Computed values

| crystal | method | remark | result |
|---|---|---|---|
| trigonal PtSe2(0001) contact on trigonal Ge2Sb2Te5(0001) | r²SCAN+rVV10 with HSE06 band edges | this method failed a lab check: a barrier's change between two metals on one substrate | electron barrier 0.294 eV; hole barrier 0.0389 eV |
| Sn(100) on HfO2(−111) (baddeleyite structure) | r²SCAN+rVV10 with HSE06 band edges | - | electron barrier 1.82 eV |
| hexagonal Pd2Si(10-10) contact on cubic C(110), fit 2 | r²SCAN+rVV10 with HSE06 band edges | this method failed a lab check: a barrier's change between two metals on one substrate | electron barrier 4.16 eV; hole barrier 1.14 eV |
| hexagonal Cr2AlC(0001) contact on hexagonal LaSeF(0001) | r²SCAN+rVV10 with HSE06 band edges | this method failed a lab check: a barrier's change between two metals on one substrate | electron barrier 0.107 eV; hole barrier 2.34 eV |
| monolayer PtTe2 on Ru(10-10) | r²SCAN+rVV10 with HSE06 band edges | the sheet didn't stay whole; this method failed a lab check: a barrier's change between two contacts, against spectra | electron barrier 1.09 eV; hole barrier -0.436 eV |
| fcc Ag(111) contact on wurtz-kesterite Ag2ZnSiS4(010) | r²SCAN+rVV10 with HSE06 band edges | this method failed a lab check: a barrier's change between two metals on one substrate | electron barrier 1.33 eV; hole barrier 1.65 eV |
| fcc Co(100) contact on TiO2(112) [I41/amd] | r²SCAN+rVV10 with HSE06 band edges | this method failed a lab check: a barrier's change between two metals on one substrate | electron barrier 0.252 eV; hole barrier 3.34 eV |
| hexagonal NbN(10-10) contact on columbite MgNb2O6(100), fit 2 | r²SCAN+rVV10 with HSE06 band edges | this method failed a lab check: a barrier's change between two metals on one substrate | electron barrier 3.35 eV; hole barrier 1.83 eV |
| L12 VRh3(100) contact on orthorhombic RuAs2(101), fit 2 | r²SCAN+rVV10 with HSE06 band edges | this method failed a lab check: a barrier's change between two metals on one substrate | electron barrier 0.337 eV; hole barrier 0.661 eV |
| I4/mmm MoSi2(110) on P63/mmc WSe2(0001) | r²SCAN+rVV10 with HSE06 band edges | this method failed a lab check: a barrier's change between two metals on one substrate | electron barrier 0.394 eV; hole barrier 1.02 eV |
| cubic TiN(100) contact on zircon-type NbBO4(110) | r²SCAN+rVV10 with HSE06 band edges | this method failed a lab check: a barrier's change between two metals on one substrate | electron barrier 0.423 eV; hole barrier 3.88 eV |
| Eu/AlSb(110) interface | r²SCAN with HSE06 band edges | this method failed a lab check: a barrier's change between two contacts on one III–V crystal; this method failed a lab check: a barrier's change between two nitrides or other such compounds on Si or Ge | electron barrier 0.888 eV; hole barrier 0.683 eV |